## GaB2N2P (space group P3m1)
GGA-PBE results
hole mass (harmonic mean over directions): 0.381 m_e
shear modulus (Hill average): 115.4 GPa
Young's modulus (Hill average): 289.1 GPa
elastic constant C11: 317.5 GPa
elastic constant C12: 163.8 GPa

## Al12As9SbP2 (space group Pm, No. 6), (010) biaxial strain, ε = -1.2%
GGA-PBEsol results
hole mass (harmonic mean over directions): 0.249 m_e

## Pb3Se2Te (space group Immm)
GGA-PBE results
hole mass (harmonic mean over directions): 0.130 m_e

## ordered Cd0.75Zn0.25Te0.5Se0.5 (space group Amm2, No. 38), -3.6% strain applied along the [001] axis
GLLB-SC results
hole mass (harmonic mean over directions): 0.244 m_e

## ordered AlP0.75As0.25 (space group R3m, No. 160), -0.5% strain applied along the [11-20] axis
WC results
hole mass (harmonic mean over directions): 0.383 m_e

## ordered Ge1.5Si1.5N4 (space group C2, No. 5)
GGA-PBEsol results
remark: doubtful
hole mass (harmonic mean over directions): 1.450 m_e

## Ca2SrF6 (space group I4/mmm, No. 139), (001) biaxial strain, ε = +1%
LDA results
hole mass (harmonic mean over directions): 1.843 m_e
energy relative to the unstrained cell: 1.563 meV/atom
mean in-plane stress, positive in tension: 1.843 GPa

## MgNa2Se2 (space group Ibam, No. 72), -2.4% strain applied along the [001] axis
GGA-PBEsol results
remark: doubtful
hole mass (harmonic mean over directions): 1.073 m_e

## ordered Mg0.5Zn0.5O (space group Ima2, No. 46), +2.25% strain applied along the [010] axis
mBJ results
hole mass (harmonic mean over directions): 1.341 m_e

## AuNaO (space group Cmme, No. 67)
GGA-PBEsol results
remark: doubtful
hole mass (harmonic mean over directions): 1.454 m_e

## ordered WS0.75Se1.25 (space group Cm, No. 8), (100) biaxial strain, ε = -1.5%
LDA results
hole mass (harmonic mean over directions): 0.824 m_e

## Sc3YLu2O9 (space group P3m1, No. 156), (0001)-plane biaxial strain: +3%, cell clamped out of plane
AM05 results
hole mass (harmonic mean over directions): 0.938 m_e